Compound; Symmetry; Functional; Remark; Energy of mixing from TiVN and TiTaN in the P4/nmm structure [meV/atom]
Ti4Ta3VN4; I4mm; SevenNet-0 (machine-learned potential); doubtful: the cell and its end members may not have kept one structure; 37.58